With transition-state theory with Eckart tunneling on PW6B95-D3(BJ)//ωB97X-D3(BJ), we obtain for the gas-phase oxidative addition RhCl(PF3)2 + H2 → RhH2Cl(PF3)2 (remark: the same calculation in ωB97M-V missed its lab check on rates; in ωB97M-V at 300 °C it's limited by collisions, so only an upper bound; overstated, as the saddle lies below the reactants; may be far slower at low pressure) a log10 k at 100 °C (high-pressure limit, k in cm³ molecule⁻¹ s⁻¹) of -9.3, a log10 k at 200 °C (high-pressure limit, k in cm³ molecule⁻¹ s⁻¹) of -9.9, a log10 k at 300 °C (high-pressure limit, k in cm³ molecule⁻¹ s⁻¹) of -10.2 and a log10 k at 400 °C (high-pressure limit, k in cm³ molecule⁻¹ s⁻¹) of -10.5.

Calculations on the gas-phase reaction HfCp2Cl2 + HOSiH2OSiH2OH → Hf(OSiH2OSiH2OH)CpCl2 + CpH (second reactant: a molecular model of a pair of neighbouring silanols; surface modeled: silica) with transition-state theory with Eckart tunneling on PBE0-D3(BJ)//ωB97X-D3(BJ) (remark: not checked against measurements; a proton relay through the neighboring OH wasn't searched, and can be far lower) yield a log10 k at 100 °C (high-pressure limit, k in cm³ molecule⁻¹ s⁻¹) of -21.7, a log10 k at 200 °C (high-pressure limit, k in cm³ molecule⁻¹ s⁻¹) of -20.7, a log10 k at 300 °C (high-pressure limit, k in cm³ molecule⁻¹ s⁻¹) of -20.1 and a log10 k at 400 °C (high-pressure limit, k in cm³ molecule⁻¹ s⁻¹) of -19.6.

With transition-state theory with Eckart tunneling on ωB97M-V//ωB97X-D3(BJ) (ωB97X-V for some structures), we obtain for the gas-phase protolysis Ru(C2H5)Cp(CO)2 + HCl → Ru(C2H5)Cl(CO)2 + CpH (remark: this method missed its lab check on rates; part of the path wasn't followed, so the barrier may be higher; a lower saddle may exist) a log10 k at 100 °C (high-pressure limit, k in cm³ molecule⁻¹ s⁻¹) of -32.2, a log10 k at 200 °C (high-pressure limit, k in cm³ molecule⁻¹ s⁻¹) of -28.2, a log10 k at 300 °C (high-pressure limit, k in cm³ molecule⁻¹ s⁻¹) of -25.5 and a log10 k at 400 °C (high-pressure limit, k in cm³ molecule⁻¹ s⁻¹) of -23.6.

With transition-state theory with Eckart tunneling on PBE0-D3(BJ)//ωB97X-D3(BJ), we obtain for the gas-phase oxidative addition Ir(C2H4)Cp + NH3 → IrH(C2H4)(NH2)Cp (remark: the same calculation in ωB97M-V missed its lab check on rates; overstated, as the saddle lies below the reactants; may be far slower at low pressure) a log10 k at 100 °C (high-pressure limit, k in cm³ molecule⁻¹ s⁻¹) of -12.9, a log10 k at 200 °C (high-pressure limit, k in cm³ molecule⁻¹ s⁻¹) of -13.0, a log10 k at 300 °C (high-pressure limit, k in cm³ molecule⁻¹ s⁻¹) of -13.0 and a log10 k at 400 °C (high-pressure limit, k in cm³ molecule⁻¹ s⁻¹) of -13.0.

With transition-state theory with Eckart tunneling on PBE0-D3(BJ)//ωB97X-D3(BJ), we obtain for the gas-phase ligand exchange MoOCl4 + SiH2Cl2 → MoH(O)Cl3 + SiHCl3 (remark: not checked against measurements) a log10 k at 100 °C (high-pressure limit, k in cm³ molecule⁻¹ s⁻¹) of -24.1, a log10 k at 200 °C (high-pressure limit, k in cm³ molecule⁻¹ s⁻¹) of -22.2, a log10 k at 300 °C (high-pressure limit, k in cm³ molecule⁻¹ s⁻¹) of -21.0 and a log10 k at 400 °C (high-pressure limit, k in cm³ molecule⁻¹ s⁻¹) of -20.1.

With transition-state theory with Eckart tunneling on ωB97M-V//ωB97X-D3(BJ), we obtain for the gas-phase reaction Hf(CH3O)3Cp + SiH3NHSiH3 → Hf(N(SiH3)2)(CH3O)3 + CpH (second reactant: a molecular model of an imide bridge; surface modeled: silicon nitride) (remark: not checked against measurements) a log10 k at 100 °C (high-pressure limit, k in cm³ molecule⁻¹ s⁻¹) of -30.6, a log10 k at 200 °C (high-pressure limit, k in cm³ molecule⁻¹ s⁻¹) of -27.7, a log10 k at 300 °C (high-pressure limit, k in cm³ molecule⁻¹ s⁻¹) of -25.7 and a log10 k at 400 °C (high-pressure limit, k in cm³ molecule⁻¹ s⁻¹) of -24.3.

With transition-state theory with Eckart tunneling on PW6B95-D3(BJ)//ωB97X-D3(BJ), we obtain for the vapor-phase conversion of NbF₅ to Nb(CH₃N(CH₃)NH)F₄ by protonolysis with (CH₃)₂NNH₂ (byproduct HF) (remark: the same calculation in ωB97M-V missed its lab check on rates; the pair may be trapped as a complex) a log10 k at 100 °C (high-pressure limit, k in cm³ molecule⁻¹ s⁻¹) of -15.4, a log10 k at 200 °C (high-pressure limit, k in cm³ molecule⁻¹ s⁻¹) of -15.3, a log10 k at 300 °C (high-pressure limit, k in cm³ molecule⁻¹ s⁻¹) of -15.2 and a log10 k at 400 °C (high-pressure limit, k in cm³ molecule⁻¹ s⁻¹) of -15.2.

Calculations on the gas-phase reaction Rh(CH₂CHCH₂)(CO)₂ + HI → RhI(CO)₂ + CH₃CHCH₂ with transition-state theory with Eckart tunneling on CCSD(T)//ωB97X-D3(BJ) (remark: the same calculation in ωB97M-V missed its lab check on rates; its basis overbinds saddles with such heavy atoms, so the barrier is probably too low) yield a log10 k at 100 °C (high-pressure limit, k in cm³ molecule⁻¹ s⁻¹) of -15.8, a log10 k at 200 °C (high-pressure limit, k in cm³ molecule⁻¹ s⁻¹) of -15.4, a log10 k at 300 °C (high-pressure limit, k in cm³ molecule⁻¹ s⁻¹) of -15.1 and a log10 k at 400 °C (high-pressure limit, k in cm³ molecule⁻¹ s⁻¹) of -14.9.